Compound & Space group & Functional & Computed band gap [eV] \\
\hline
CuAuGeSe₃ & P2₁/c & r2SCAN+rVV10 & 0.55 \\
Li₂Ba₄ScOsO₆F₆ & I4/mmm & HSE & 2.72 \\
Na₆Cd₂O₂(O₂)₃ & P6̄m2 & GW (G0W0@HSE06) & 3.64 \\
Cs₂BaSnTe₄ & I4̄2m & HSE & 1.93 \\